First-principles data

r²SCAN run on HfTi2Pt4As4 in I-42m finished: harmonic mean of the directional hole effective masses = 0.444 mₑ
r²SCAN run on Ca4NAsTe in Cmcm finished: harmonic mean of the directional hole effective masses = 0.337 mₑ
r²SCAN run on AuZrPO5 in C2/c (remark: doubtful) finished: harmonic mean of the directional hole effective masses = 3.065 mₑ
LDA run on K3H2Br in P-3m1 (remark: doubtful) finished: harmonic mean of the directional hole effective masses = 2.198 mₑ
LDA run on CdHgZnTe3 in Imm2 finished: harmonic mean of the directional hole effective masses = 0.073 mₑ
BEEF-vdW run on CsIBr2 in P63/mmc (remark: doubtful: it relaxed to a cell whose proportions differ from the given one's by over 8%) finished: harmonic mean of the directional hole effective masses = 2.464 mₑ, C11 = 6.23 GPa, C12 = 4.77 GPa, C13 = 6.11 GPa, C33 = 11.34 GPa
PBEsol run on LuBiO4 in C2/c (remark: doubtful: two programs disagree under PBEsol) finished: harmonic mean of the directional hole effective masses = 2.498 mₑ
WC run on HgAlSeI in P3m1 finished: harmonic mean of the directional hole effective masses = 0.639 mₑ
PBEsol run on In2Al5P7 in R3m finished: harmonic mean of the directional hole effective masses = 0.394 mₑ, shear modulus (VRH average) = 40.93 GPa, polycrystalline Young's modulus (Hill) = 105.0 GPa, C11 = 142.5 GPa, C12 = 53.03 GPa
SCAN run on ordered AlAs0.6Sb0.4 in Imm2 finished: harmonic mean of the directional hole effective masses = 0.308 mₑ
PBEsol run on AlGaSe5 in I-4 (remark: doubtful) finished: harmonic mean of the directional hole effective masses = 0.556 mₑ
r2SCAN+SOC run on AgTlGeBr6 in P312 finished: harmonic mean of the directional hole effective masses = 0.840 mₑ
r²SCAN run on LuGa3SiGe3O14 in C2/m finished: harmonic mean of the directional hole effective masses = 2.119 mₑ, ω_max(Γ) of the simulation cell = 958.6 1/cm
LDA run on CsGeF3 in R3c finished: harmonic mean of the directional hole effective masses = 1.356 mₑ
r²SCAN run on Ca2SeH2 in P-3m1 finished: harmonic mean of the directional hole effective masses = 0.489 mₑ
WC run on LiTaRuPb in F-43m finished: harmonic mean of the directional hole effective masses = 0.619 mₑ
PBEsol run on Rb2NaRhI4Br2 in C2/m (remark: doubtful) finished: harmonic mean of the directional hole effective masses = 2.175 mₑ
r²SCAN run on LaZrSbO6 in P312 (remark: doubtful) finished: harmonic mean of the directional hole effective masses = 2.117 mₑ
LDA run on ZnHfS3 in R-3c finished: harmonic mean of the directional hole effective masses = 0.321 mₑ, shear modulus (VRH average) = 36.55 GPa, polycrystalline Young's modulus (Hill) = 98.56 GPa, ω_max(Γ) of the simulation cell = 416.1 1/cm, VRH Poisson's ratio = 0.348, polycrystalline longitudinal sound velocity = 5.227 km s⁻¹
TASK run on CdGa2HfO6 in P-3m1 (remark: doubtful) finished: harmonic mean of the directional hole effective masses = 2.136 mₑ
SCAN run on ordered GaP0.2As0.8 in I-4m2 finished: harmonic mean of the directional hole effective masses = 0.114 mₑ
WC run on AgGeNS in C2/c (remark: doubtful) finished: harmonic mean of the directional hole effective masses = 1.946 mₑ
r²SCAN run on LuTaO4 in Cmc21 finished: harmonic mean of the directional hole effective masses = 1.836 mₑ
PBEsol run on MgNa2SiSe4 in I-42m finished: harmonic mean of the directional hole effective masses = 1.057 mₑ, shear modulus (VRH average) = 4.63 GPa, polycrystalline Young's modulus (Hill) = 13.28 GPa, C11 = 39.39 GPa, C12 = 33.62 GPa
r²SCAN run on Ca2Ga2Al2Se3S5 in P1 finished: harmonic mean of the directional hole effective masses = 1.250 mₑ, ω_max(Γ) of the simulation cell = 455.0 1/cm, mixing enthalpy with respect to Cmcm CaGaAlS4 and Cmcm CaGaAlSe4 = 0.226 meV per atom
SCAN+rVV10 run on Hf2Ti2N4SO in Amm2 finished: harmonic mean of the directional hole effective masses = 0.598 mₑ
r2SCAN+D3(BJ)-ATM run on Sr5CdO6 in C2/m (remark: doubtful) finished: harmonic mean of the directional hole effective masses = 1.750 mₑ
r²SCAN run on Ga2Al3P2Sb3 in R3m finished: harmonic mean of the directional hole effective masses = 0.177 mₑ
AM05 run on Sn2GeSiO8 in C2/m finished: harmonic mean of the directional hole effective masses = 1.378 mₑ
rVV10 run on ScBr2Cl in P1 finished: harmonic mean of the directional hole effective masses = 1.033 mₑ, shear modulus (VRH average) = 9.08 GPa, polycrystalline Young's modulus (Hill) = 23.09 GPa, ω_max(Γ) of the simulation cell = 314.5 1/cm, mixing enthalpy with respect to R-3 ScBr3 and R-3 ScCl3 = 3.634 meV per atom, VRH Poisson's ratio = 0.272
MN15-L run on Zn3Se2Te in Imm2 finished: harmonic mean of the directional hole effective masses = 0.290 mₑ
PBEsol run on MgZn4S4Se in R3m finished: harmonic mean of the directional hole effective masses = 0.566 mₑ, shear modulus (VRH average) = 27.91 GPa, polycrystalline Young's modulus (Hill) = 73.93 GPa, C11 = 111.5 GPa, C12 = 53.38 GPa